Calculated properties

Calculations on a free-standing (111) film of 5 cation layers cut from rhombohedral (R3) HfO2 (indexed on a 5.1 × 5.1 × 5.1 Å cell, with 2 × (O replaced by NH) on each face per 44 Å² cell, faces named by its polarization as cut) with PBEsol on r2SCAN+rVV10 geometries (remark: not checked against measurements; the film left that phase as it relaxed, and what it became depends on the search) yield an excess energy per surface area (mean of both faces, relative to the crystal and free NH3 and H2O at 0 K) of 1.639 J/m² and an energy relative to the bulk monoclinic (P21/c) phase and free NH3 and H2O at 0 K of 643.2 meV per cation.

With one-shot HSE06 on r2SCAN+rVV10 orbitals and geometries, we obtain for a vacuum-separated ZrO2 (111) slab containing 5 cation planes and constructed from the non-centrosymmetric orthorhombic structure (space group Pca2_1) (polar axis c, with 4 × (O replaced by 2 F) on each face per 46 Å² cell) (remark: not checked against measurements; includes the effect of the field from its faces' net charge) an excess energy per surface area (mean of both faces, relative to the crystal and free HF and H2O at 0 K) of -1.068 J/m², an energy relative to the bulk monoclinic (P21/c) phase and free HF and H2O at 0 K of -242.5 meV per cation and an energy change from the bare film (per O replaced by 2 F, taking up HF and giving off H2O, negative if favorable) of -1.652 eV.